Simulation summary

O vacancy–F complex near the amorphous Al2O3/bixbyite In2O3(001) interface, in the bixbyite In2O3 region, d = 2.4 Å from interface 1 | HSE06 (remark: one site in one model; not checked against measurements) | binding energy (positive if bound) relative to interstitial F 7.2 Å into the bixbyite In2O3 (Fermi level at the VBM of bixbyite In2O3): 0.23 eV | binding energy (positive if bound) relative to interstitial F 7.2 Å into the bixbyite In2O3 (Fermi level at mid-gap of bixbyite In2O3): 2.83 eV | binding energy (positive if bound) relative to interstitial F 7.2 Å into the bixbyite In2O3 (Fermi level at the CBM of bixbyite In2O3): 3.10 eV